## Ru(CO)2* → Ru(CO)* + CO* on Al-terminated RuAl(100)
harmonic transition-state theory on optB88-vdW//rev-vdW-DF2 results
remark: the same calculation in rev-vdW-DF2 missed its lab check on barriers
log₁₀ of the forward rate constant kf (s⁻¹) at 200 °C: -8.6
log₁₀ of the forward rate constant kf (s⁻¹) at 300 °C: -5.0
log₁₀ of the forward rate constant kf (s⁻¹) at 400 °C: -2.4
log10 of the backward rate constant in site⁻¹ s⁻¹ at 300 °C and unit coverages: 6.3

## the reaction CHC(O)O* → CHCO* + O* on Cu(111)
harmonic transition-state theory on optB88-vdW//rev-vdW-DF2 results
remark: the same calculation in rev-vdW-DF2 missed its lab check on barriers
log₁₀ of the forward rate constant kf (s⁻¹) at 200 °C: 9.3
log₁₀ of the forward rate constant kf (s⁻¹) at 300 °C: 10.0
log₁₀ of the forward rate constant kf (s⁻¹) at 400 °C: 10.4
log10 of the backward rate constant in site⁻¹ s⁻¹ at 300 °C and unit coverages: 8.8

## elementary step C2H4* → CH2CH* + H* on CH3C-covered Rh(111) with 6.0 preadsorbed CH3C per nm², cell cross-section 1.01 nm^2
harmonic transition-state theory on RPBE//rev-vdW-DF2 results
remark: the reactant is unbound in this method, so this means little
log₁₀ of the forward rate constant kf (s⁻¹) at 200 °C: 5.8
log₁₀ of the forward rate constant kf (s⁻¹) at 300 °C: 7.0
log₁₀ of the forward rate constant kf (s⁻¹) at 400 °C: 7.8

## reaction SiF* → F* + Si* on Si/Ti-terminated C54-TiSi2(131) (axes a < b < c)
harmonic transition-state theory on RPBE//rev-vdW-DF2 results
remark: the saddle is mainly another motion than the bond's breaking
log₁₀ of the forward rate constant kf (s⁻¹) at 200 °C: 11.1
log₁₀ of the forward rate constant kf (s⁻¹) at 300 °C: 11.4
log₁₀ of the forward rate constant kf (s⁻¹) at 400 °C: 11.5
log10 of the backward rate constant in site⁻¹ s⁻¹ at 300 °C and unit coverages: 3.5

## SiHCl3* dissociation to SiHCl2* + Cl* at the (321) surface of molybdenum
harmonic transition-state theory on r2SCAN+rVV10//rev-vdW-DF2 results
remark: the same calculation in rev-vdW-DF2 missed its lab check on barriers; it probably has a faster way to split; the saddle is mainly another motion than the bond's breaking; further bonds break past the saddle
log₁₀ of the forward rate constant kf (s⁻¹) at 200 °C: 10.0
log₁₀ of the forward rate constant kf (s⁻¹) at 300 °C: 10.5
log₁₀ of the forward rate constant kf (s⁻¹) at 400 °C: 10.8
log10 of the backward rate constant in site⁻¹ s⁻¹ at 300 °C and unit coverages: -23.4
common logarithm of the reaction probability per molecule striking the surface from the gas at 300 °C: 0.0

## the reaction CH3NH2* → CH3* + NH2* on Al/Sc-terminated Al3Sc(111)
harmonic transition-state theory on RPBE//rev-vdW-DF2 results
log₁₀ of the forward rate constant kf (s⁻¹) at 200 °C: -6.7
log₁₀ of the forward rate constant kf (s⁻¹) at 300 °C: -3.1
log₁₀ of the forward rate constant kf (s⁻¹) at 400 °C: -0.7
log10 of the backward rate constant in site⁻¹ s⁻¹ at 300 °C and unit coverages: -6.8
common logarithm of the reaction probability per molecule striking the surface from the gas at 300 °C: -14.3

## the reaction cyclo[CCH2CH2CHCH(O)CH2CH2CH]* → cyclo[CCCH2CH2CH(O)CHCH2CH2]* + H* on Ir(211)
harmonic transition-state theory on rev-vdW-DF2 results
remark: this method missed its lab check on barriers
log₁₀ of the forward rate constant kf (s⁻¹) at 200 °C: 11.0
log₁₀ of the forward rate constant kf (s⁻¹) at 300 °C: 11.3
log₁₀ of the forward rate constant kf (s⁻¹) at 400 °C: 11.6
log10 of the backward rate constant in site⁻¹ s⁻¹ at 300 °C and unit coverages: 5.4

## the reaction Ru(C2H5)Cp(CO)2* → Ru(C2H4)Cp(CO)2* + H* on Ru(10-11)
harmonic transition-state theory on rev-vdW-DF2 results
remark: this method missed its lab check on barriers
log₁₀ of the forward rate constant kf (s⁻¹) at 200 °C: 8.3
log₁₀ of the forward rate constant kf (s⁻¹) at 300 °C: 9.1
log₁₀ of the forward rate constant kf (s⁻¹) at 400 °C: 9.6
common logarithm of the reaction probability per molecule striking the surface from the gas at 300 °C: 0.0

## the reaction H2O* + I* → HI* + OH* on Al/Ni-terminated NiAl(110)
harmonic transition-state theory on RPBE//rev-vdW-DF2 results
log₁₀(k1/s⁻¹), forward step, per site with θ = 1 for each adsorbed reactant, T = 200 °C: 0.5
log₁₀(k1/s⁻¹), forward step, per site with θ = 1 for each adsorbed reactant, T = 300 °C: 2.5
log₁₀(k1/s⁻¹), forward step, per site with θ = 1 for each adsorbed reactant, T = 400 °C: 3.9
log10 of the backward rate constant in site⁻¹ s⁻¹ at 300 °C and unit coverages: 9.9

## the reaction TiI4* + Al* → TiI3* + AlI* on Al-terminated Al3Ti(110)
harmonic transition-state theory on rev-vdW-DF2 results
remark: this method missed its lab check on barriers
log₁₀(k1/s⁻¹), forward step, per site with θ = 1 for each adsorbed reactant, T = 200 °C: 9.8
log₁₀(k1/s⁻¹), forward step, per site with θ = 1 for each adsorbed reactant, T = 300 °C: 10.3
log₁₀(k1/s⁻¹), forward step, per site with θ = 1 for each adsorbed reactant, T = 400 °C: 10.7
log10 of the backward rate constant in site⁻¹ s⁻¹ at 300 °C and unit coverages: 7.7

## CH3CH(CH3)NCH(O)CHNCH(CH3)CH3(a) → CH3CH(CH3)NCHCHO(a) + CH3CH(CH3)N(a) on the nickel (111) surface
harmonic transition-state theory on rev-vdW-DF2 results
remark: this method missed its lab check on barriers
log₁₀ of the forward rate constant kf (s⁻¹) at 200 °C: 8.3
log₁₀ of the forward rate constant kf (s⁻¹) at 300 °C: 9.2
log₁₀ of the forward rate constant kf (s⁻¹) at 400 °C: 9.9
log10 of the backward rate constant in site⁻¹ s⁻¹ at 300 °C and unit coverages: -2.7

## reaction Mo((CH3)3CN)2* → Mo((CH3)3CN)* + (CH3)3CN* on Si-terminated hexagonal MoSi2(10-11)
harmonic transition-state theory on optB88-vdW//rev-vdW-DF2 results
remark: the same calculation in rev-vdW-DF2 missed its lab check on barriers
log₁₀ of the forward rate constant kf (s⁻¹) at 200 °C: 6.6
log₁₀ of the forward rate constant kf (s⁻¹) at 300 °C: 7.8
log₁₀ of the forward rate constant kf (s⁻¹) at 400 °C: 8.6
log10 of the backward rate constant in site⁻¹ s⁻¹ at 300 °C and unit coverages: 3.6

## the reaction SiI2OC(CH3)(CHC(CH3)(O))* → acac* + SiI2* on Ru/Si-terminated CsCl-type RuSi(110), acac: acetylacetonate
harmonic transition-state theory on r2SCAN+rVV10//rev-vdW-DF2 results
remark: the same calculation in rev-vdW-DF2 missed its lab check on barriers
log₁₀ of the forward rate constant kf (s⁻¹) at 200 °C: -0.8
log₁₀ of the forward rate constant kf (s⁻¹) at 300 °C: 1.5
log₁₀ of the forward rate constant kf (s⁻¹) at 400 °C: 3.1
log10 of the backward rate constant in site⁻¹ s⁻¹ at 300 °C and unit coverages: 9.6

## conversion of Ta(NH)I5* + H* to Ta(NH)I4* + HI* on the N termination of ε-TaN(10-11)
harmonic transition-state theory on r2SCAN+rVV10//rev-vdW-DF2 results
remark: the same calculation in rev-vdW-DF2 missed its lab check on barriers; may include the slab's own magnetism; a pose with a barely broken bond is lower; the barrier may be far too high, as the path may not begin at the reactant's lowest pose; probably too high; only an estimate, as no saddle converged
log₁₀(k1/s⁻¹), forward step, per site with θ = 1 for each adsorbed reactant, T = 200 °C: -10.8
log₁₀(k1/s⁻¹), forward step, per site with θ = 1 for each adsorbed reactant, T = 300 °C: -6.3
log₁₀(k1/s⁻¹), forward step, per site with θ = 1 for each adsorbed reactant, T = 400 °C: -3.1

## AlHCl2* → AlCl2* + H* on the Al-terminated Al3Ta(110) surface
harmonic transition-state theory on optB88-vdW//rev-vdW-DF2 results
remark: the same calculation in rev-vdW-DF2 missed its lab check on barriers
log₁₀ of the forward rate constant kf (s⁻¹) at 200 °C: 6.4
log₁₀ of the forward rate constant kf (s⁻¹) at 300 °C: 7.8
log₁₀ of the forward rate constant kf (s⁻¹) at 400 °C: 8.7
common logarithm of the reaction probability per molecule striking the surface from the gas at 300 °C: 0.0

## the reaction CH3C(CH2)NCCHN* → CH2C(CH2)NCCHN* + H* on Ni-terminated δ-Ni2Si(100) (axes b < a < c)
harmonic transition-state theory on RPBE//rev-vdW-DF2 results
log₁₀ of the forward rate constant kf (s⁻¹) at 200 °C: 4.6
log₁₀ of the forward rate constant kf (s⁻¹) at 300 °C: 6.0
log₁₀ of the forward rate constant kf (s⁻¹) at 400 °C: 6.9
log10 of the backward rate constant in site⁻¹ s⁻¹ at 300 °C and unit coverages: 8.5